Simulation summary

r2SCAN meta-GGA gives Ga3AlNAs3 [Pm] (+0.5% biaxial strain in the (001) plane) a strain energy of 0.575 meV atom⁻¹ and an average in-plane normal stress (+ tensile, − compressive) of 0.947 GPa.
r2SCAN meta-GGA predicts that Li2PbGeS3Se [#8] (+2% isotropic strain within the (010) plane) has a strain energy of 3.501 meV atom⁻¹ and an average in-plane normal stress (+ tensile, − compressive) of 1.222 GPa.
r2SCAN meta-GGA gives TiAuIn [#216] (under biaxial strain of +3% in the (001) plane, other dimensions fixed) a strain energy of 27.01 meV atom⁻¹ and an average in-plane normal stress (+ tensile, − compressive) of 6.629 GPa.
PET-MAD-S 1.6 (machine-learned potential) gives Cs2RbRhF6 [#148] (sheared by +0.75% between the [11-20] and [0001] axes) (remark: doubtful) a strain energy of 0.073 meV atom⁻¹ and a shear stress τ of 0.197 GPa.